| compound | space group | theory | remark | theoretical band gap Eg [eV] |
|---|---|---|---|---|
| Y3MoB7 | Cmcm | r2SCAN meta-GGA | - | 0.00 |
| potassium tetrachlorochromate(II) | P4/mmm, no. 123 | HSE06 hybrid DFT | - | 4.74 |
| Cu2WO5 | C2/m | HSE06 hybrid DFT | - | 3.31 |
| BaCaGeS4 | P21/m | r2SCAN+rVV10 | - | 2.81 |
| CaGaMnO5Sr | C2, no. 5 | HSE06 hybrid DFT | - | 2.76 |
| RbPbTmBr6 | P312 | HSE06 hybrid DFT | 4f levels left out | 4.92 |
| In3GaO6 | Cmc21 | GW (G0W0@r2SCAN) | - | 2.46 |
| (NH4)2Cd3(SO4)3(OH)2·2H2O | Cmc21, no. 36 | HSE06 hybrid DFT | - | 5.42 |
| BaCdSbH | P4/nmm | HSE06 hybrid DFT | - | 0.37 |
| mercury neptunium chloride HgNp2Cl7 | Cmmm, no. 65 | r2SCAN+rVV10 | - | 0.00 |
| Sr2CoHfO6 | P4/mmm | r2SCAN+U | - | 0.00 |
| RbGdHgS3 | Cmcm | HSE06 hybrid DFT | - | 2.93 |
| Ca3LiN5Si2 | C2/c, no. 15 | HSE06 hybrid DFT | - | 3.66 |
| Na2LiTiF6 | P21/c | HSE06 hybrid DFT | - | 3.34 |
| K2SrCd2S4 | C2/m | HSE06 hybrid DFT | - | 2.62 |
| Br4Cl3Cr3S | P3m1, no. 156 | r2SCAN+U+rVV10 | - | 1.79 |